Computed values

## amorphous InGaZnO4 with 6.9 OH per nm², surface O atom (bonded to Zn and 2 Ga, and to Hf of the adsorbate; 0.6 Å below the adsorbate-free surface's top heavy atom) beside the adsorbed product of the step O-H* + O-Hf(NEtMe)3* → (O)2Hf(NEtMe)2* + HNEtMe (earlier: Hf(NEtMe)4 binds at O-H and loses NEtMe as HNEtMe), coverage 0.86 per nm²
r2SCAN ΔSCF on r2SCAN+rVV10 geometries results
remark: its lab check passed, but had no case like this; one small patch, and a learned potential made the glass; the surface is metastable, as it has a lower form; the product may have lower forms
core-level O 1s binding energy (from the vacuum level of the adsorbate-free surface, calibrated to one measured line): 535.53 eV
core-level O 1s binding-energy shift (relative to the substrate's own line): 0.98 eV
initial-state part of the O 1s shift (relative to the substrate's own line): 0.68 eV
final-state (screening) part of the O 1s shift (relative to the substrate's own line): 0.30 eV

## the reaction HCHO* → HCO* + H* on Ru(0001) precovered with 1.9 (EtCp) per nm², 1.59 nm² cell
harmonic transition-state theory on RPBE//rev-vdW-DF2 results
remark: any barrier to entering the layer is left out
log10 of the reaction probability per collision from the gas (300 °C, if the layer doesn't block it): -2.4

## wurtzite ZnO alloyed with Be at 8.33% of the cation sites, (0001) epitaxial film, +1% biaxial strain, alloy modeled by one Zn$_{44}$Be$_4$O$_{48}$ SQS, polarization reversal of 48 formula units along the lowest path found without constraints
r2SCAN+rVV10 results
remark: not checked against measurements
switching barrier: 59.7 meV per formula unit

## polar orthorhombic (Pca21) ZrO2, clamped to the polar phase's (101) plane at -3% biaxial strain, in its own lowest orientation
GGA-PBEsol results
remark: not checked against measurements
shortest edge of the pseudocubic cell: 4.899 Å
middle edge of the pseudocubic cell: 5.064 Å
longest edge of the pseudocubic cell: 5.259 Å

## single Cd atom on free-standing monolayer 1H-WS$_2$ with a V_WS6 vacancy complex (one W and its six S neighbours missing)
RPBE on r2SCAN+rVV10 geometries results
remark: the same calculation in r2SCAN+rVV10 missed its lab check; the empty opening is metastable
binding energy (at its deepest site, against the free atom, positive if bound): 3.21 eV
energy relative to an adatom on the pristine sheet (at its deepest site): -3.36 eV

## amorphous In-Ga-O with In:Ga = 2:1, O atom (neighbours Ga at 1.83 Å (which has 4 O), Ga at 1.96 Å (6 O), In at 2.16 Å (6 O)), pristine structure from quench run 2, 1 eV line broadening, absolute energy scale set by the measured peak of ZnO
r2SCAN with half a core hole results
remark: such values missed their lab check; a learned potential made the glass
onset of the O K-edge absorption (where the cross-section reaches 0.25 Mb): 532.39 eV
centroid of the O K-edge absorption (over 528 to 548 eV): 538.91 eV
peak energy of the O K-edge absorption (1st of 3 peaks): 535.0 eV
peak energy of the O K-edge absorption (2nd of 3 peaks): 539.1 eV
peak energy of the O K-edge absorption (3rd of 3 peaks): 541.1 eV

## fourth transition state in the aqueous cleavage of the Si-N bond of Si(NH$_2$)$_3$-NH$_2$ (a cluster model of silicon nitride) by H$_3$PO$_4$, 4 further explicit waters, etchant at 1 mol/L, associative path; at this point: Si-O forms
ωB97M-V/SMD//B3LYP-D4 results
Si-N Wiberg bond order (bond to the leaving group): 0.51
intrinsic atomic orbital charge on the central Si: 1.75 e
intrinsic atomic orbital charge on the leaving N: -0.76 e
Si-O Wiberg bond order (forming bond): 0.15

## subsurface interstitial N under the Si-terminated MnP-type RhSi(011) surface, axes b < a < c, the most weakly bound atom of an adsorbed layer of 5.1 N atoms/nm² (4 per cell), with the others left on the surface, most stable site up to 2.15 Å deep
rev-vdW-DF2 results
height of N above the clean surface's top atoms: -1.74 Å
distance from N to the nearest Si: 1.79 Å
distance from N to the nearest Rh: 2.05 Å
distance from N to the nearest other N of the layer: 2.79 Å
Bader charge of N: -1.67 e

## cubic Sc2O3 [Ia-3], interstitial H, charge -1, C3 symmetry, local vibrational mode: the highest of 2, 2-fold degenerate
r²SCAN results
isotope shift of the harmonic wavenumber (D in place of the defect's H): -348.8 cm-1
harmonic H/D wavenumber ratio (D in place of the defect's H): 1.387

## wurtzite AlN [P63mc], Ti on Al's site next to Zr on Al's site, charge +1, spin 1/2, about Cs symmetry, nucleus: Zr with 5 N at 2.03 to 2.87 Å, part of the defect, 3.12 Å from the atom with the most spin
PBEsol on HSE06 geometries results
remark: hardly checked against measurements for such a metal; the isotropic part is numerically unsure by about 3 MHz; the isotropic part lacks core polarization
isotropic ⁹¹Zr hyperfine coupling a: 12.7 MHz

## non-crystalline In–Ga–Zn oxide with [In]:[Ga]:[Zn] = 4:1:1, O atom (bonded to 2 In and 2 Ga at 1.83 to 2.45 Å), quenched structure 6, no defects
r²SCAN results
remark: such values missed their lab check; a learned potential made the glass
quadrupole coupling C_Q of ¹⁷O: -3.58 MHz
field-gradient asymmetry η: 0.63

## ZB gallium arsenide, Cu$_{\mathrm{Ga}}$–Ga$_{\mathrm{As}}$ pair, ground-state configuration in each charge state
HSE results
remark: the spin is unsure
lowest principal value of the elastic dipole (positive if it expands the crystal) (charge 0): -5.8 eV
middle principal value of the elastic dipole (positive if it expands the crystal) (charge 0): 2.7 eV
highest principal value of the elastic dipole (positive if it expands the crystal) (charge 0): 8.5 eV

## substitutional nitrogen (N_O) with additional hydrogen near the a-Al$_2$O$_3$/a-In$_3$GaZn$_2$O$_8$ heterointerface, 6.9 Å into the a-In$_3$GaZn$_2$O$_8$ from interface 1
TASK results
remark: one site in one model; shallow levels aren't counted; includes a wider rearrangement of the stack; a more oxidized form may be more stable; its depth differs with its charge
stable charge with the Fermi level at the VBM of amorphous In3GaZn2O8: 6 e
stable charge with the Fermi level at the CBM of amorphous In3GaZn2O8: 0.00 e

## cation-codoped polar orthorhombic HfO$_2$ containing Ba (6.25% of cation sites) and W (6.25% of cation sites), stress-free cell, one SQS of composition Hf$_{28}$Ba$_2$W$_2$O$_{64}$, uniform +P to -P reversal, polar ↔ spacer layers
r2SCAN+rVV10 results
remark: not checked against measurements; another path to the same state is lower
switching barrier: 40.4 meV per formula unit

## bare W(100), one impact of a neutral 25 eV He atom, incident along the normal, on a line that passes 1.63 Å from W at the top and 1.06 Å from W 1.5 Å below the top, slab at 0 K, depths below the host's highest atom, negative above it
r2SCAN molecular dynamics results
remark: one trajectory, not a mean
kinetic energy of the slab (at 379.9 fs): 6.27 eV

## a single Co adatom on Al(111) with Bi in a quarter of its top layer
r2SCAN+rVV10 results
remark: this method missed its lab check on metal adatoms; probably depends on the cell's size; the added element's arrangement is assumed; one such structure, met by chance
adsorption energy from the free atom, once it has entered or rearranged the surface: -5.761 eV